DFT results

Compound & Space group & Case & Method & Result \\
\hline
HfPtSSe3 & P3m1 & +4.5% biaxial strain in the (0001) plane, other dimensions held & r2SCAN+D3(BJ) & lowest ω$_{opt}$(Γ) (< 0 if imaginary) 18.01 cm-1 \\
Cd$_{4}$ZnSTe$_{4}$ & R3m, rhombohedral & ε$_{biax}$ = -1.5% in the (11-20) plane & r²SCAN & lowest ω$_{opt}$(Γ) (< 0 if imaginary) 21.06 cm-1 \\
lithium hexahydridoplatinate(IV) & Fm-3m, cubic & - & r²SCAN & lowest ω$_{opt}$(Γ) (< 0 if imaginary) 45.19 cm-1; ε$_{∞}$ (isotropic average) 3.847; static refractive index n(0) averaged over directions 1.961; signed birefringence (n$_{ε}$ − n$_{ω}$) 0.000 \\
Al$_{4}$GaInP$_{6}$ & P3m1 & -2% (0001) biaxial strain & GGA-PBEsol & lowest ω$_{opt}$(Γ) (< 0 if imaginary) 43.57 cm-1; ε$_{∞}$ (isotropic average) 9.022; static refractive index n(0) averaged over directions 3.004; signed birefringence (n$_{ε}$ − n$_{ω}$) 0.055 \\
BaMnGa2Ge & P4/mmm & +2.4% biaxial strain in the (100) plane & r²SCAN & lowest ω$_{opt}$(Γ) (< 0 if imaginary) 95.52 cm-1 \\
LiZrSe$_{2}$ & P-3m1, trigonal & under uniaxial strain of +1.5% in the [0001] direction & DFT-LDA & lowest ω$_{opt}$(Γ) (< 0 if imaginary) 147.6 cm-1 \\
elemental nitrogen & P6$_{3}$/mmc, hexagonal & - & rVV10 & lowest ω$_{opt}$(Γ) (< 0 if imaginary) -57.82 cm-1 \\
AgCuCdSiTe4 & I-4 & - & GGA-PBEsol & lowest ω$_{opt}$(Γ) (< 0 if imaginary) 32.75 cm-1 \\